In$_2$Ga$_4$N$_3$As$_3$ (P3m1, no. 156) by LAK => density of states within about 0.4 eV of the Fermi level 0.272 states/eV per atom